When CuYSb2(100) surface in P4/nmm (10.6 Å thick film) is calculated with r2SCAN+rVV10 (remark: doubtful: it includes the strain energy of another functional's geometry), the surface energy is 1.0 J/m². We ran HSE06 on magnesium orthogermanate(001) surface in Fddd (5.4 Å thick film) and found that its surface energy is 1.0 J/m². When InPt2Ti2(100) surface in P4/mbm (11.0 Å thick film) is calculated with r2SCAN, the surface energy is 2.0 J/m². We ran PET-OMat-S (machine-learned potential) on ordered Si1.5Ge0.5C(110) surface in Pmn2_1 (8.9 Å thick film) and found that its surface energy is 1.5 J/m². When GaIr3Hf3Ge2(10-10) surface in P-62m (11.3 Å thick film) is calculated with PET-OMAD-S (machine-learned potential), the surface energy is 2.4 J/m². We ran PBEsol on ScSrP(100) surface in P4/nmm (4.2 Å thick film) and found that its surface energy is 0.8 J/m². We ran HSE06 on ZnAuSrSi2(100) surface in I-4m2 (4.3 Å thick film) (remark: doubtful: it includes the strain energy of another functional's geometry) and found that its surface energy is 0.9 J/m². When Cu5Ta(110) surface in P4/mmm (3.8 Å thick film) is calculated with r2SCAN, the surface energy is 1.9 J/m². We ran HISS on Pd3RuSc4(110) surface in P4/mmm (4.5 Å thick film) (remark: doubtful: it includes the strain energy of another functional's geometry) and found that its surface energy is 1.5 J/m². We ran PBEsol on ordered Cd0.25Zn0.75S0.75Se0.25(010) surface in Cm (9.8 Å thick film) and found that its surface energy is 0.4 J/m². We ran EAM (force field) on Co3Mo(100) surface in Pmmn (8.0 Å thick film) and found that its surface energy is 1.8 J/m². When LaCaAsSe(11-20) surface in R3m (8.6 Å thick film) is calculated with BEEF-vdW (remark: doubtful: it includes the strain energy of another functional's geometry), the surface energy is 0.9 J/m².